Computed values

Formula & Case & Method & Remark & Result \\
\hline
surface reaction CH$_{3}$OH(ads) + O(ads) → CH$_{3}$O(ads) + OH(ads) on Ru(0001) bearing 11.8 preadsorbed O per nm² & 1.02 nm² cell & r²SCAN+rVV10//rev-vdW-DF2 & the same calculation in rev-vdW-DF2 missed its lab check on clean surfaces' barriers & activation barrier from the separately adsorbed reactants 0.58 eV; reverse activation barrier from the separately adsorbed products 0.57 eV; energy of the transition state less that on the clean surface, both relative to the gas 1.22 eV \\
step in which adsorbed TiBr$_{4}$ and adsorbed SiH$_{3}$ react to give adsorbed TiBr$_{3}$ and adsorbed SiH$_{3}$Br on Si-terminated C54-TiSi$_{2}$(111) & - & rev-vdW-DF2 & this method missed its lab check & activation barrier from the separately adsorbed reactants 0.40 eV \\
H$_{2}$O* + O* → 2 OH* on the W(110) surface & - & RPBE//rev-vdW-DF2 & a lower minimum lies just before the saddle & activation barrier from the separately adsorbed reactants 0.57 eV \\
the reaction MoCl2* + H* → MoCl* + HCl* on Si-terminated Mo3Si(110) & - & RPBE//rev-vdW-DF2 & - & activation barrier from the separately adsorbed reactants 0.80 eV \\
the reaction Me-amd* + HCOOH* → HMe-amd* + HCOO* on Cu(111) & HMe-amd: N,N'-dimethylacetamidine, Me-amd: N,N'-dimethylacetamidinate & optB88-vdW//rev-vdW-DF2 & the same calculation in rev-vdW-DF2 missed its lab check; the top lies below the separated reactants or products & activation barrier from the separately adsorbed reactants -0.04 eV \\
reaction Rh(EtCp)(cod)* + O* → Rh(cyclo[CCH2CH2CHCHCH2CH2CH])(EtCp)* + OH* on Rh(211) & cod: 1,5-cyclooctadiene & optB88-vdW//rev-vdW-DF2 & the same calculation in rev-vdW-DF2 missed its lab check; the barrier may be far too high, as the path may not begin at the reactant's lowest pose & activation barrier from the separately adsorbed reactants 0.96 eV \\
the reaction HCl* + O* → OH* + Cl* on Al-terminated γ-TiAl(110) & - & optB88-vdW//rev-vdW-DF2 & the same calculation in rev-vdW-DF2 missed its lab check & activation barrier from the separately adsorbed reactants 0.09 eV \\
reaction SiCH3* + H* → CH4* + Si* on Si-terminated NbSi2(10-12) & - & RPBE//rev-vdW-DF2 & - & activation barrier from the separately adsorbed reactants 2.26 eV \\
reaction MoO$_{2}$Cl$_{2}$* + Al* → MoO$_{2}$Cl* + AlCl* on the Mo(110) surface & - & RPBE//rev-vdW-DF2 & the barrier may be too low, as DFT didn't follow the whole path & activation barrier from the separately adsorbed reactants 0.76 eV \\
Al(C$_{2}$H$_{5}$)$_{3}$Cl* + TiCl$_{3}$* → Al(C$_{2}$H$_{5}$)$_{2}$Cl* + Ti(C$_{2}$H$_{5}$)Cl$_{3}$* on Al$_{3}$Ti(110) (Al termination) & - & r²SCAN+rVV10//rev-vdW-DF2 & the same calculation in rev-vdW-DF2 missed its lab check; may include the slab's own magnetism & activation barrier from the separately adsorbed reactants 0.42 eV \\
the reaction Ti(N(CH3)2)2N* + H* → Ti(N(CH3)2)N* + HN(CH3)2* on N/Ti-terminated TiN(100) & - & rev-vdW-DF2 & this method missed its lab check; the saddle is only one stage's, and another may be higher; DFT didn't follow the whole path & activation barrier from the separately adsorbed reactants 1.45 eV \\
reaction Si$_{3}$H$_{8}$* + Cl* → SiH$_{3}$SiH$_{2}$SiH$_{2}$* + HCl* on Si-terminated tetragonal WSi$_{2}$(112) & - & optB88-vdW//rev-vdW-DF2 & the same calculation in rev-vdW-DF2 missed its lab check & activation barrier from the separately adsorbed reactants 1.51 eV \\
Langmuir–Hinshelwood reaction H$_{2}$(a) + Cl(a) → HCl(a) + H(a) on the Si-terminated (011) face of IrSi (Miller indices for b < a < c) & - & RPBE//rev-vdW-DF2 & - & activation barrier from the separately adsorbed reactants 1.05 eV \\
the reaction CCH2CHC* + O* → CCHCHC* + OH* on Ir(211) & - & r²SCAN+rVV10//rev-vdW-DF2 & the same calculation in rev-vdW-DF2 missed its lab check & activation barrier from the separately adsorbed reactants 1.26 eV \\
reaction C$_{2}$H$_{4}$* + O* → CH$_{2}$CH* + OH* on the Pt(111) surface & - & r²SCAN+rVV10//rev-vdW-DF2 & the same calculation in rev-vdW-DF2 missed its lab check & activation barrier from the separately adsorbed reactants 1.51 eV \\
reaction Sc(CH3CH(CH2)CH3)Cp2* + H* → ScCp2* + CH3CH(CH3)CH3* on Al/Sc-terminated Al3Sc(111) & - & optB88-vdW//rev-vdW-DF2 & the same calculation in rev-vdW-DF2 missed its lab check; a pose with a barely broken bond is lower & activation barrier from the separately adsorbed reactants 0.93 eV \\